DFT results

When Sc$_{2}$MoO$_{6}$ (No. 7) is calculated with r2SCAN, the density is 4.62 g/cm^3, the energy above the convex hull of competing phases is 24 meV atom⁻¹ and the cohesive energy per atom is 6.50 eV/atom.
We ran r2SCAN on PtSnTe (No. 29) and found that its density is 10.46 g/cm^3, its energy above the convex hull of competing phases is -93 meV atom⁻¹, its cohesive energy per atom is 4.28 eV/atom and its electronic density of states at the Fermi level N(E$_{F}$) is 0.02 per eV per atom.
We ran r2SCAN on Sc2Ir2B (Imma) and found that its density is 11.08 g/cm^3, its energy above the convex hull of competing phases is 129 meV atom⁻¹, its cohesive energy per atom is 6.59 eV/atom and its electronic density of states at the Fermi level N(E$_{F}$) is 0.29 per eV per atom.
We ran r2SCAN on NiPd$_{3}$ (No. 65) and found that its density is 11.09 g/cm^3 and its cohesive energy per atom is 4.22 eV/atom.